Simulation summary

Crystal	Symmetry	Case	Theory	Onset of strong absorption (10 per μm) [eV]	Reflectance at 589 nm [%]	Refractive index at 589 nm	Extinction coefficient at 589 nm	Refractive index at 193 nm	Extinction coefficient at 193 nm	expt.
HSbS₂	C2/m	-	r2SCAN+D3(BJ)	2.570	30.18	3.415	0.273	1.274	1.748	-
Zr₂N₂Te	Immm	-	r²SCAN	2.523	31.45	3.552	0.068	1.994	1.413	-
K2Li4SbAs	Pmm2	-	DD-r2SCANH	3.075	19.67	2.593	0.043	1.119	1.857	-
Ba₅Sb₂OSe	P4/mmm	in the unit cell of Ba₅Bi₂OSe	r²SCAN	1.818	30.04	3.190	0.827	1.245	1.669	-
β-RbCuC₂	-	-	HSE	3.454	8.590	1.829	0.000	1.342	0.407	-
Sr₈SnPbO₁₂	R3̄	-1% strain applied along the [112̄0] axis	GGA-PBEsol	3.253	13.91	2.190	0.000	2.256	0.816	-
Li2AgF3	P-3m1	-	HSE	5.610	4.798	1.561	0.000	1.752	0.415	-
HfZr₃O₈	I4̄2m	-	r²SCAN	5.041	15.21	2.279	0.000	2.963	0.976	-
Mg₆Cd₂Zn₄Te₃Se₉	Pm	-	GGA-PBEsol	2.716	23.46	2.863	0.200	1.996	2.037	-
CuAu-type CuInS₂	-	-0.5% strain applied along the [110] axis	r²SCAN	1.936	26.18	2.930	0.658	2.130	2.017	unstrained CuInS2 (chalcopyrite, I-42d): refractive index = 2.6
Ca₃Ga₂O₆	I4/mmm	+2% axial strain along [100] at fixed cross-section	r²SCAN	4.814	11.00	1.992	0.000	2.355	0.504	-
Cu₂CdSiS₄	I4̄2m	-	AK13	3.040	21.28	2.712	0.036	2.299	1.332	-